First-principles data

compound & theory & remark & ΔE$_{ads}$ relative to the free atom, after incorporation into or rearrangement of the surface [eV] \\
\hline
a single Nb adatom at a B step (with a triangular microfacet) of Al(111) & r2SCAN+rVV10 & this method missed its lab check on metal adatoms; one such structure, met by chance & -6.437 \\
single Co adatom on Sb-substituted Cu(100) (Sb in 1/4 of the top layer) & r2SCAN+rVV10 & this method missed its lab check on metal adatoms; the added element's arrangement is assumed; one such structure, met by chance & -4.139 \\